Compound, System, experiment, Theory, Result
spinel CdCr2Se4, +2% uniaxial deformation along [111], "unstrained CdCr2Se4 (spinel, Fd-3m): saturation moment per atom = 0.854 μB", RPBE, net spin moment 0.86 μ_B/atom
HfS2, "2D sheet, +0.75% equibiaxial in-plane strain", -, MS2, ionisation energy 6.72 eV